Computed values

the reaction Me-amd* → CH3CNCH3* + CH3N* on Si-terminated MnP-type RhSi(011) (axes b < a < c), Me-amd: N,N'-dimethylacetamidinate by rev-vdW-DF2 => stretched N-C bond length in the TS geometry (bond breaking) 2.10 Å, absolute value of the transition-state imaginary frequency, frozen slab 225 cm^-1, net QTAIM charge on the adsorbate in the transition state -1.50 e, ZPE(TS) − ZPE(reactant state) -0.11 eV
the reaction CH3NC(CH3)NC* → CH3CNCH3* + CN* on Al/Rh-terminated RhAl(110) by rev-vdW-DF2 => stretched N-C bond length in the TS geometry (bond breaking) 1.72 Å, absolute value of the transition-state imaginary frequency, frozen slab 359 cm^-1, net QTAIM charge on the adsorbate in the transition state -1.30 e, ZPE(TS) − ZPE(reactant state) -0.07 eV
scission of surface-bound CH2NC into surface-bound CH2 and CN on the Al/Ir termination of IrAl(110) by rev-vdW-DF2 => stretched N-C bond length in the TS geometry (bond breaking) 2.04 Å, absolute value of the transition-state imaginary frequency, frozen slab 315 cm^-1, net QTAIM charge on the adsorbate in the transition state -0.65 e, ZPE(TS) − ZPE(reactant state) -0.06 eV